Simulation summary

crystal & space group & system & functional & remark & result \\
\hline
Ni$_2$LaGe$_2$(100) slab & I4/mmm, No. 139 & 4.2 Å thin film & r²SCAN & - & density of electronic states g(E) within roughly 0.2 eV on either side of the Fermi level 0.800 states/eV per atom \\
IrPtAl3 & P3m1 & (11-20) surface, 4.2 Å film & GGA-PBE & - & density of electronic states g(E) within roughly 0.2 eV on either side of the Fermi level 0.741 states/eV per atom \\
Mo$_2$WNb$_2$(0001) slab & R-3m, No. 166 & 9.2 Å thin film & GGA-PBE & - & density of electronic states g(E) within roughly 0.2 eV on either side of the Fermi level 0.882 states/eV per atom \\
Fe2AsCl & P4mm & sheet, 2 layers & LDA & - & density of electronic states g(E) within roughly 0.2 eV on either side of the Fermi level 0.551 states/eV per atom; spin polarization near the Fermi level 22.27 %; maximum spin magnetic moment on a single atom 2.275 μB \\
W$_2$Ta(001) slab & Fmmm, No. 69 & 6.7 Å thin film & GGA-PBEsol & - & density of electronic states g(E) within roughly 0.2 eV on either side of the Fermi level 0.930 states/eV per atom \\
RuMo(11-20) slab & P-6m2, No. 187 & 9.6 Å thin film & GGA-PBEsol & - & density of electronic states g(E) within roughly 0.2 eV on either side of the Fermi level 0.998 states/eV per atom \\
delta-WN & P-6m2 & (11-20) surface, 8.6 Å film & r²SCAN & - & density of electronic states g(E) within roughly 0.2 eV on either side of the Fermi level 0.454 states/eV per atom \\
BiAu$_3$(100) slab & Pmmn, No. 59 & 9.3 Å thin film & GGA-PBEsol & - & density of electronic states g(E) within roughly 0.2 eV on either side of the Fermi level 0.379 states/eV per atom \\
AlZr & P-6m2 & (11-20) surface, 10.8 Å film & r²SCAN & - & density of electronic states g(E) within roughly 0.2 eV on either side of the Fermi level 0.685 states/eV per atom \\
FePd(11-20) slab & R-3m, No. 166 & 5.4 Å thin film & GGA-PBE & - & density of electronic states g(E) within roughly 0.2 eV on either side of the Fermi level 0.878 states/eV per atom; spin polarization near the Fermi level -67.69 %; maximum spin magnetic moment on a single atom 2.992 μB \\
Mo & Im-3m & (001) surface, 9.5 Å film & PW91 & - & density of electronic states g(E) within roughly 0.2 eV on either side of the Fermi level 0.962 states/eV per atom \\
karelianite (V$_2$O$_3$) & - & - & GGA-PBE & doubtful & density of electronic states g(E) within roughly 0.2 eV on either side of the Fermi level 0.319 states/eV per atom; spin polarization near the Fermi level 41.68 % \\
IrCoCdSi & P4mm & - & GGA-PBEsol & - & density of electronic states g(E) within roughly 0.2 eV on either side of the Fermi level 0.517 states/eV per atom; average v$_F$ 3.972 10⁵ m/s; spin polarization near the Fermi level -6.07 %; maximum spin magnetic moment on a single atom 0.202 μB \\
γ-MoC & P-6m2, No. 187 & - & GGA-PBEsol & - & density of electronic states g(E) within roughly 0.2 eV on either side of the Fermi level 0.219 states/eV per atom; average v$_F$ 5.495 10⁵ m/s \\
AlBa$_2$Sb & - & (010)-oriented film, ~10 Å thick, indexed on the ordered crystal's axes, outermost Sb replaced by P & GGA-PBE & - & density of electronic states g(E) within roughly 0.2 eV on either side of the Fermi level 0.864 states/eV per atom \\
NiPtCoRu & P4mm, No. 99 & - & GGA-PBEsol & - & density of electronic states g(E) within roughly 0.2 eV on either side of the Fermi level 1.242 states/eV per atom; average v$_F$ 2.880 10⁵ m/s; spin polarization near the Fermi level -26.33 %; maximum spin magnetic moment on a single atom 1.062 μB \\